Computed values

| Formula | Symmetry | Case | Functional | Remark | Result |
|---|---|---|---|---|---|
| Zn/Si co-substituted wurtzite AlN with cation-site fractions of 16.7% Zn and 16.7% Si | - | (0001) film with ε_xx = ε_yy = 0% in the film plane, one Al₃₂Zn₈Si₈N₄₈ SQS supercell, all dipoles reversed together via the layered hexagonal structure | r2SCAN+rVV10 | - | average anion displacement relative to the cations 1.207 Å; Z* of an anion averaged over its travel -2.97 e |
| sinoite (disilicon dinitride oxide) | - | defect pair of substitutional C on the N site and substitutional P on the Si site (C(N)–P(Si)), charge +1, spin 1/2, about C1 symmetry, nucleus: C with 1 P at 1.73 Å and 2 Si at 1.83 to 1.84 Å, part of the defect and with the most spin | HSE | - | isotropic HFCC for ¹³C 67.5 MHz; anisotropic ¹³C HFC A_aniso (A∥ = A_iso + 2A_aniso) 68.2 MHz; spin density integrated over the atom's Voronoi cell 0.784 electrons; PAW-sphere s spin population of the atom 0.023 electrons; p contribution to the site's PAW-sphere spin magnetisation 0.380 electrons |
| aqueous [As(C3H2O4)(OH)2]⁻ | - | seesaw, singlet, ligand bound by 2 carboxyl O; ligand, in any protonation state: malonate | B3LYP-D4/C-PCM with no outer waters | - | d_min(As–O_carboxyl) 1.928 Å; maximum As–O(carboxyl) bond distance 2.542 Å; shortest distance from As to a coordinated hydroxide oxygen 1.804 Å; greatest arsenic–oxygen distance to coordinated OH⁻ 1.812 Å |
| Ga₂O₃ (amorphous) | - | Ga atom (bonded to 5 O; 3.28 Å from the defect) at an O vacancy holding one H (charge -1; as H on metal; the missing O was bonded to 3 Ga; nearest metals Ga at 1.7 Å, Ga at 1.7 Å, Ga at 2.0 Å, Ga at 3.3 Å and Ga at 3.3 Å) | r²SCAN | not checked against measurements; a learned potential made the glass; metals trap two of the electrons; without the cell's charged background, about 0.2 eV higher per unit of positive charge; with the core hole its sign may differ | initial-state chemical shift of the Ga 1s binding energy from its mean in the defect-free film 0.03 eV; defect-induced initial-state shift in the Ga 1s binding energy of the same atom 0.01 eV |
| InP | F-43m | Si on In's site at the perfect screw dislocation, Burgers vector 1/2⟨110⟩, line along ⟨110⟩, core structure: glide set, reconstructed with a double period, one defect per 16.7 Å of line | dielectric-dependent r2SCAN hybrid on r2SCAN geometries | the same calculation in r2SCAN missed its lab check in Si | segregation energy to the dislocation for charge state +1, sign chosen so that positive means attraction 0.22 eV |
| gas-phase proton-transfer reaction AlF₃ + PH₃ → Al(PH₂)F₂ + HF | - | - | CCSD(T)//ωB97X-D3(BJ) | - | Δ_rH(298 K) 126.6 kJ/mol |
| cubic yttrium oxide | - | defect pair of substitutional Si on the Y site and an Y vacancy defect (Si(Y)–Vac(Y)), charge -1, spin 1/2, on the Y site with 6 O at a mean 2.28 Å and the Y site with 6 O at a mean 2.28 Å, about C1 symmetry, nucleus: Si with 4 O at 1.65 to 1.69 Å, part of the defect, 3.04 Å from the atom with the most spin | r2SCAN on HSE06 geometries | this charge is never the stable one; the isotropic part lacks core polarization | isotropic hyperfine interaction with the ²⁹Si nucleus 3.25 MHz; anisotropic part b of the silicon-29 hyperfine interaction (where A∥ = a + 2b) -0.46 MHz |
| a-Ga-Zn-O (cation ratio Ga:Zn = 1:5) | - | O atom (bonded to 1 Ga and 2 Zn; to 1 Ga and 3 Zn without the defect; 3.01 Å from the defect) at an O vacancy (charge +2; the missing O was bonded to 2 Ga and 1 Zn; nearest metals Zn at 2.3 Å, Ga at 2.9 Å, Ga at 2.9 Å, Zn at 3.0 Å and Zn at 3.2 Å) | LAK on r2SCAN geometries | such values missed their lab check; a learned potential made the glass; includes a lasting rearrangement of the glass | C_Q(¹⁷O) 3.95 MHz |
| clean C54 TiSi₂(001) surface | - | Ta atom (bonded to 4 N, and to 2 Si of the surface) of intact adsorbed Ta(NtBu)(NEt2)3, at a coverage of 0.64/nm² | r2SCAN on r2SCAN+rVV10 geometries | the thin slab distorts; the surface is metastable, as it has a lower form; partly dissociated, with a bond stretched by over 18%; at best metastable, as a reacted form is lower; a bond of the surface opens | ground-state q_Bader(Ta) 2.17 e; Bader charge on core-ionised Ta, counting the hole's positive charge 1.72 e; ΔN_Bader of the adsorbate (core-hole state minus ground state, overestimates charge transfer) 1.08 |
| zinc blende GaN with Sr on 4.17% of the cation sites and Zr on 4.17% of the cation sites | - | stress-free, one quasi-random Ga44Sr2Zr2N48 cell | r2SCAN+rVV10 | - | CN_eff(Ga) 4.0; average bond length of Ga 1.952 Å; CN_eff(Zr) 4.0; average bond length of Zr 2.062 Å; CN_eff(Sr) 4.0; average bond length of Sr 2.344 Å |
| As substituting for one Si atom at a depth of 1.9 Å in Co/Si-terminated CoSi₂(110) | - | - | BEEF-vdW on rescaled rev-vdW-DF2 geometries | the same calculation in rev-vdW-DF2 missed its lab check on pure metals | substitutional impurity formation energy (μ_As set by gaseous AsH₃ minus 3/2 H₂, μ_Si by bulk solid Si) 0.13 eV; segregation energy ΔE_seg referenced to a like site 3.8 Å beneath the surface (negative values favour this site) 0.00 eV |
| [Au(C₂H₃N₃)₂]⁺ in aqueous solution | - | linear, singlet, ligand bound by 2 ring N, protonated at ring N ×2; ligand, in any protonation state: 1,2,4-triazole | B3LYP-D4/C-PCM with 12 explicit outer waters | - | ⟨r(Au–N_ring)⟩ 2.030 Å; number of solute–H···OH₂ hydrogen bonds to the outer waters 2; no. of H-bonds accepted from outer H₂O 2 |